First-principles data

r2SCAN gives ordered YIn0.5Al0.5 in P4/mmm an average Bader volume per Y atom of 18.2 Å³, an average Bader volume per In atom of 33.0 Å³ and an average Bader volume per Al atom of 30.4 Å³. r2SCAN gives ordered Cd0.5Zn0.5O in Cm an average Bader volume per Cd atom of 14.6 Å³, an average Bader volume per Zn atom of 10.6 Å³ and an average Bader volume per O atom of 12.7 Å³. r²SCAN+rVV10 gives C20H16Cd2N10O16 in P-1 an average Bader volume per Cd atom of 14.7 Å³, an average Bader volume per C atom of 8.5 Å³, an average Bader volume per O atom of 15.4 Å³, an average Bader volume per N atom of 10.5 Å³ and an average Bader volume per H atom of 4.3 Å³. r2SCAN predicts that TlSbF6 in R-3m has an average Bader volume per Tl atom of 28.8 Å³, an average Bader volume per Sb atom of 8.2 Å³ and an average Bader volume per F atom of 16.2 Å³. r2SCAN gives Li3ReH8 in I-42m an average Bader volume per Li atom of 3.7 Å³, an average Bader volume per Re atom of 15.8 Å³ and an average Bader volume per H atom of 8.1 Å³. r²SCAN+rVV10 gives RbGeVTe3 in P21/m an average Bader volume per Rb atom of 29.1 Å³, an average Bader volume per Ge atom of 20.6 Å³, an average Bader volume per V atom of 12.3 Å³ and an average Bader volume per Te atom of 41.2 Å³. r2SCAN gives NaMgIn(SO4)3 in R3c an average Bader volume per Na atom of 9.5 Å³, an average Bader volume per Mg atom of 4.8 Å³, an average Bader volume per In atom of 11.2 Å³, an average Bader volume per S atom of 3.4 Å³ and an average Bader volume per O atom of 16.6 Å³. r2SCAN gives Ca2Ga2Ge in C2/m an average Bader volume per Ca atom of 15.2 Å³, an average Bader volume per Ga atom of 28.3 Å³ and an average Bader volume per Ge atom of 27.8 Å³.